First-principles data

amorphous oxide of Ga and Zn in the atomic ratio 2:1, O atom (bonded to 2 Ga and 1 Zn; 3.17 Å from the defect) at interstitial H (charge -1; as a hydroxyl; nearest metals Zn at 2.3 Å, Ga at 2.5 Å, Ga at 3.1 Å, Zn at 3.4 Å and Ga at 3.4 Å) by HSE06 on r²SCAN geometries (remark: such values missed their lab check; a learned potential made the glass; metals trap two of the electrons) => quadrupole coupling C_Q of ¹⁷O 5.72 MHz
amorphous mixed oxide of indium, gallium and zinc in the atomic proportions 2:3:1, O atom (bonded to 1 In and 2 Ga; 3.23 Å from the defect) at an O vacancy holding two H (charge +2; as one H on metal and a hydroxyl; the missing O was bonded to 2 In and 2 Ga; nearest metals Ga at 1.9 Å, Ga at 2.4 Å, In at 2.5 Å, In at 3.0 Å and In at 3.4 Å) by HSE06 on r²SCAN geometries (remark: such values missed their lab check; a learned potential made the glass) => quadrupole coupling C_Q of ¹⁷O 5.67 MHz
amorphous In-Zn oxide (In:Zn = 1:2), O atom (bonded to 1 In and 4 Zn at 1.96 to 2.46 Å), defect-free, quenched sample 3 by r²SCAN with semicore states (remark: such values missed their lab check; a learned potential made the glass) => quadrupole coupling C_Q of ¹⁷O 1.30 MHz
amorphous mixed oxide of indium, gallium and zinc in the atomic proportions 1:2:1, O atom (bonded to 2 In and 2 Zn; 3.09 Å from the defect) at interstitial H (charge -1; as a hydroxyl; nearest metals Zn at 2.5 Å, Zn at 2.5 Å, Ga at 2.6 Å, Ga at 2.6 Å and Ga at 2.9 Å) by r2SCAN (remark: such values missed their lab check; a learned potential made the glass; metals trap two of the electrons, and in HSE06 such forms are almost never as stable as charge +1; includes a lasting rearrangement of the glass) => quadrupole coupling C_Q of ¹⁷O 3.55 MHz, field-gradient asymmetry η 0.56
amorphous oxide of In and Ga in the atomic ratio 1:5, O atom (bonded to 1 In and 2 Ga at 1.81 to 2.15 Å), defect-free, quenched sample 6 by r²SCAN with semicore states (remark: such values missed their lab check; a learned potential made the glass) => quadrupole coupling C_Q of ¹⁷O 4.33 MHz
amorphous oxide of In and Ga in the atomic ratio 3:1, O atom (bonded to 4 In at 2.09 to 2.26 Å), defect-free, quenched sample 8 by r²SCAN with semicore states (remark: such values missed their lab check; a learned potential made the glass) => quadrupole coupling C_Q of ¹⁷O 2.74 MHz
amorphous InGaZnO4 generated with a cooling rate of 3 K/ps, O atom (bonded to 3 In and 1 Zn; 2.58 Å from the defect) at an O vacancy with one H 4.4 Å away (charge +1; as H on metal; the missing O was bonded to 2 Ga and 1 Zn; the metals nearest to the vacant site are Ga at 1.8 Å, Ga at 2.0 Å, Zn at 2.7 Å, Zn at 2.9 Å and Zn at 3.2 Å) by LAK on r²SCAN geometries (remark: such values missed their lab check; a learned potential made the glass) => quadrupole coupling C_Q of ¹⁷O 1.71 MHz
amorphous mixed oxide of indium, gallium and zinc in the atomic proportions 1:1:2, O atom (bonded to 1 In, 1 Ga and 2 Zn; 3.85 Å from the defect) at an O vacancy with one H 3.4 Å away (charge -1; as H on metal; the missing O was bonded to 1 Ga and 3 Zn; the metals nearest to the vacant site are Zn at 1.5 Å, Ga at 1.6 Å, Zn at 2.8 Å, Zn at 3.3 Å and Zn at 3.4 Å) by r2SCAN (remark: such values missed their lab check; a learned potential made the glass; metals trap two of the electrons, and in HSE06 such forms are almost never as stable as charge +1) => quadrupole coupling C_Q of ¹⁷O -3.33 MHz, field-gradient asymmetry η 0.55
amorphous mixed oxide of indium, gallium and zinc in the atomic proportions 5:1:3, O atom (bonded to 1 In, 1 Ga and 2 Zn at 1.86 to 2.37 Å), defect-free, quenched sample 6 by LAK on r²SCAN geometries (remark: such values missed their lab check; a learned potential made the glass) => quadrupole coupling C_Q of ¹⁷O -3.55 MHz
amorphous mixed oxide of indium, gallium and zinc in the atomic proportions 1:4:1, O atom (bonded to 1 In, 1 Ga and 1 Zn; 3.75 Å from the defect) at an O vacancy (charge 0; the missing O was bonded to 1 Ga and 2 Zn; nearest metals Zn at 1.5 Å, Ga at 1.7 Å, Zn at 1.9 Å, Ga at 3.2 Å and In at 3.6 Å) by HSE06 on r²SCAN geometries (remark: such values missed their lab check; a learned potential made the glass; includes a lasting rearrangement of the glass) => quadrupole coupling C_Q of ¹⁷O 5.42 MHz
amorphous In-Ga-Zn oxide (In:Ga:Zn = 3:1:1), O atom (bonded to 2 In, 1 Ga and 1 Zn; 3.41 Å from the defect) at interstitial H (charge -1; as H on metal; nearest metals In at 1.8 Å, In at 1.9 Å, In at 3.1 Å, In at 3.3 Å and Ga at 3.4 Å) by r2SCAN (remark: such values missed their lab check; a learned potential made the glass; usually not the lowest form at this charge) => quadrupole coupling C_Q of ¹⁷O -2.18 MHz, field-gradient asymmetry η 0.85
amorphous mixed oxide of indium, gallium and zinc in the atomic proportions 1:3:6, O atom (bonded to 1 In and 3 Zn; 3.55 Å from the defect) at interstitial H (charge -1; as H on metal; nearest metals Zn at 1.7 Å, Zn at 1.9 Å, Zn at 2.0 Å, Zn at 3.1 Å and Zn at 3.4 Å) by HSE06 on r²SCAN geometries (remark: such values missed their lab check; a learned potential made the glass; usually not the lowest form at this charge; includes a lasting rearrangement of the glass) => quadrupole coupling C_Q of ¹⁷O 4.57 MHz